DFT results

Mg at the coincidence interface of Mo(001) with TiN(001), substituting on the most open Mo site, one solute atom per 0.79 nm², matched at 8:9 surface cells, rotated by 45°, TiN strained by -0.7% and -0.7%; r2SCAN (remark: not checked against measurements; an idealized interface, with no sites tried inside the TiN); segregation energy ΔE_seg from a bulk Mo substitutional site (negative if bound) -0.71 eV
nickel impurity at the CSL Σ9 (221)[1-10] symmetric tilt boundary in fcc rhodium, Γ = 1/0.87 atoms/nm²; RPBE (remark: only its sign in r2SCAN was checked against measurements); Rice-Wang change in work of separation per solute atom, solute at its most stable site on either fracture surface (negative if embrittling) -0.14 eV
polar orthorhombic (space group No. 29) Hf0.5Zr0.5O2 co-substituted with Y (3.12% of cation sites) and Sc (3.12% of cation sites) plus compensating O-site vacancies (1.56% of O sites), zero stress, single Hf15Zr15YScO63 SQS, single domain, axis 1 ∥ long axis, axis 3 ∥ P (fluorite reference); PBEsol (remark: not checked against measurements); piezoelectric charge coefficient (d33) -2.1 pm/V; piezoelectric charge coefficient (d31) -1.9 pm/V; piezoelectric charge coefficient (d32) -2.3 pm/V; piezoelectric charge coefficient (d15) -2.4 pm/V; piezoelectric charge coefficient (d24) 8.9 pm/V; substrate-clamped piezoelectric response d33,f along c -3.44 pm/V
reaction of NH2OH with Ge(OH)3(OSiH3) in water to give Ge(OH)3(ONH2) and SiH3(OH), in pure water, 1 M undissociated molecules, continuum solvation only; DLPNO-CCSD(T)/CBS//B3LYP-D4 plus ωB97M-V/SMD solvation (remark: checked against only a few measurements); reaction Gibbs energy ΔrG at 25 °C 14.0 kJ mol⁻¹